DFT results

formula	space group	functional	remark	lowest optical phonon frequency at Γ (imaginary shown as negative) [cm-1]
V-Cu compound V₅Cu	Cmmm	MACE-MPA-0 (machine-learned potential)	-	103.6
Zr4CuAs	P4/mcc	PBEsol	-	110.2
MgGdAg	P-62m	PBEsol	not the ground state	63.00
VGe₂O₆	C2/c	r²SCAN	-	75.59
Pt-Pd-Ni compound Pt₂PdNi₄	R3m	PET-OMat-S (machine-learned potential)	-	41.38
Co-Cu-Al compound CoCu₂Al	C2/m	PBEsol	-	55.46
zinc hafnium nitride ZnHfN₂	I4̄2d	PBEsol	-	130.6
Mn-Fe-Ga compound MnFeGa	I4mm	r²SCAN	doubtful: it relaxed to a cell whose proportions differ from the given one's by over 8%	138.3
Ti-Bi compound TiBi₂	I4/mcm	PBEsol	-	73.23
Co-Ni compound Co₂Ni₃	I4/mmm	PBEsol	-	133.8
Ta-Mo compound TaMo₆	R3̄	PET-OMat-S (machine-learned potential)	-	133.6
Fe-Pt-Au compound Fe₂PtAu	P4/mmm	EAM (force field)	-	70.26